Calculations on ordered Ba0.5Sr0.5TiO3 (space group #225) with DFT-r2SCAN yield a highest zone-centre vibration of the computed cell of 792.0 cm⁻¹.
With DFT-r2SCAN, we obtain for ordered Si0.75Ge0.25O2 (space group #9) a highest zone-centre vibration of the computed cell of 1189 cm⁻¹ and an energy of mixing from SiO2 and GeO2 in the C2/c structure of 6.835 meV/atom.
With SevenNet-l3i5+D3(BJ) (machine-learned potential), we obtain for NaLi2Au3C6 (space group #155) a highest zone-centre vibration of the computed cell of 1994 cm⁻¹ and an energy of mixing from LiAuC2 and NaAuC2 in the P-6m2 structure of -3.968 meV/atom.
Calculations on SrAgO2 (space group C2/m) with r2SCAN+D4 yield a highest zone-centre vibration of the computed cell of 518.6 cm⁻¹.